DFT results

compound; symmetry; system; theory; remark; result
RuRh3; I4/mmm; (100) surface, 5.7 Å film; WC; doubtful: it includes the strain energy of another functional's geometry; surface energy 2.86 J/m2
LaLi₃Nb₄O₁₂; Im3̄; -; SCAN+rVV10; -; density of states N(E) averaged over approximately E_F ± 0.4 eV 0.195 states/eV per atom
Ge₂SbTe₄; C2/m; (110) face, 11.6-Å-thick slab; r²SCAN+SOC; doubtful: it includes the strain energy of another functional's geometry; surface energy 0.19 J/m2
Sr2Pt3AuSi4; P-4m2; Ga substituting for Au, 1 in 4; r²SCAN; -; energy of substitution 0.04 eV
NbSb₄V; Cm; substitutional Hf on the Nb site, substitution level 1/6; r²SCAN; -; density of states N(E) averaged over approximately E_F ± 0.4 eV 0.342 states/eV per atom
Mo₂Ta₃W₂; P1̄; (010) face, 6.0-Å-thick slab; r²SCAN; -; "mean nearest-neighbour distance 2.651 Å; height difference between the highest and lowest nuclei in the film 4.748 Å; minimum interatomic distance 2.600 Å"
CrSbSe3; Pnma; Zn substituting for Cr, 1 in 8; r²SCAN+rVV10; -; "total spin moment m_s of the cell 20 μ_B; maximum local spin moment 3.049 μ_B"
rhombohedral BiAlO3; R3c; Ta substituting for Al, 1 in 8; LDA; doubtful: it includes the strain energy of another functional's geometry; energy of substitution 2.58 eV
Cu₂S₄V; -; substitutional Cl on the S site in a sheet, substitution level 1/16; vdW-DF-cx; doubtful: the smearing may have much effect on the result; "total spin moment m_s of the cell 0.006 μ_B; maximum local spin moment 0.001 μ_B"
MoTa₇; Pmmm; -; r²SCAN+SOC; -; density of states N(E) averaged over approximately E_F ± 0.4 eV 1.133 states/eV per atom
CsGaO₂; C2/m; -; HSE06; -; calculated band gap 3.79 eV
Au2Sn2Sb; Cmc21; (010) surface, 18.8 Å film; PET-OMAD-S (machine-learned potential); -; surface energy 0.54 J/m2
Ir₅Ta; Cmmm; (010) face, 17.4-Å-thick slab; vdW-DF-cx; doubtful: it includes the strain energy of another functional's geometry; surface energy 3.23 J/m2
GaInSTe; P3̄m1; nanosheet, 1 layer thick; HSE06+D3; -; "mean nearest-neighbour distance 2.572 Å; vertical distance between the top and bottom atoms 5.098 Å; unit cell dimension a 3.943 Å"
Ti3Mo2C5; C2/m; -; HSEsol; -; density of states N(E) averaged over approximately E_F ± 0.4 eV 0.277 states/eV per atom
Fe₆Ni₂PdPt; P4mm; (110) face, 7.5-Å-thick slab; PBEsol; -; "density of states N(E) averaged over approximately E_F ± 0.2 eV 0.972 states/eV per atom; spin polarization near E_F -52.47 %; maximum local spin moment 3.037 μ_B"
Sc4C2STe; Amm2; -; PBEsol; -; density of states N(E) averaged over approximately E_F ± 0.4 eV 0.238 states/eV per atom
O₈P₂SnSr; P3̄; neutral Cu interstitial defect, 36-atom supercell; r²SCAN; -; max. displacement of host atoms 0.162 Å
Cr5Mn; -; (100) film, about 13 Å thick ({100} on the underlying cubic axes), with Ti for the outermost Cr; PBEsol; -; "mean nearest-neighbour distance 2.431 Å; vertical distance between the top and bottom atoms 11.48 Å; nearest-neighbor distance between a substituted site and the rest of the film 2.500 Å"
InAlSb2; P-4m2; neutral In vacancy, 32-atom cell; r²SCAN; doubtful: the moment doesn't fit the electron count, so bands are partly filled on this k-mesh; "total spin moment m_s of the cell 0.729 μ_B; maximum local spin moment 0.022 μ_B"
Sb₄Ta₅; I4/m; neutral vacant Ta site (13-fold site), 27-atom supercell; HSE06; -; density of states N(E) averaged over approximately E_F ± 0.4 eV 0.368 states/eV per atom
Cs₂NiPt₂Se₄; Fmmm; neutral vacant Cs site, pure-element reservoirs, 36-atom supercell; PBEsol; -; defect formation enthalpy ΔH_f 2.51 eV
Al₃Ga₂NP₄; P1; -; HSE06; -; alloy formation enthalpy from the I4̄ parent compounds Al₅NP₄ and Ga₅NP₄ -20.33 meV atom⁻¹
GeNSc₃; P4/mbm; (100) face, 9.1-Å-thick slab; HSE06; -; density of states N(E) averaged over approximately E_F ± 0.2 eV 0.623 states/eV per atom
Cr2Rh2C; -; (10-11) film, about 9 Å thick (on the ordered crystal's own axes); OFR2; doubtful; work function φ 4.61 eV
celestite (O₄SSr); -; (001) face, 3.4-Å-thick slab; r²SCAN; -; electron affinity χ 1.75 eV
BaCs₂S₄Th; P2/m; neutral vacant Ba site, pure-element reservoirs, 32-atom supercell; mBEEF; doubtful: it includes the strain energy of another functional's geometry; defect formation enthalpy ΔH_f 7.90 eV
HoIS; Pmmn; -; r²SCAN+D3(BJ); -; maximum local spin moment 3.939 μ_B
CaLa₄Zn₅; P4/mmm; (101) face, 10.8-Å-thick slab; EV93; -; work function φ 2.67 eV
CoFe₁₂Ni₃; Pm3̄m; -; r²SCAN; -; "alloy formation enthalpy from the Fm3̄m parent compounds Fe₃Co and Fe₃Ni -8.795 meV atom⁻¹; Voigt-Reuss-Hill Poisson ratio ν_VRH 0.275; longitudinal sound velocity v_l (polycrystalline) 6.359 km/s; shear sound speed (polycrystalline) 3.541 km/s; θ_D from the mean sound velocity 519.4 K"
SrPt4Ga2; P42/mnm; (001) surface, 8.0 Å film; optB88-vdW; -; calculated band gap 0.00 eV
AlBa₂Zn₂; C2/m; (010) face, 4.9-Å-thick slab; r²SCAN; -; work function φ 2.16 eV